[r²SCAN] Pr2Ru2O7 (space group Fd-3m), Pr and Ru on each other's sites, charge: 0: energy to exchange two nearby atoms = 2.76 eV
[r2SCAN+U+rVV10] K3Ti2Br9 (space group P21): Neel temperature = 1.7 K
[r2SCAN + SOC] Bi2Se2S (space group R3m), holes (remark: The undoped crystal's own electrons and holes change the coefficient by 10 μV/K or more up to 10¹⁸ per cm³ at 300 K, up to 10¹⁹ at 600 K and up to 10²⁰ at 900 K, and the second set's often at heavier doping and lower temperature too. Those values, of which some even have their sign reversed, hang on the gap, and on giving electrons and holes the same relaxation time. r2SCAN usually makes a gap too narrow. HSE06 gives these bands a gap of 0.38 eV): Seebeck coefficient at 600 K (doping 1e+18 per cm³) = -38 μV/K
[r2SCAN + SOC] Mn4ZnSnC2 (space group P-6m2): magnetic anisotropy constant = 0.093 MJ/m³, magnetic anisotropy energy = 0.014 meV per magnetic atom